Computed values

α-Sr2V2O7 (space group P-1), at 300 K
functional: r²SCAN
cubic forces at classical thermal displacements percent of harmonic: 15
four phonon percent of heat carrying phonons scattering: 15
tunnelling percent of conductivity: 42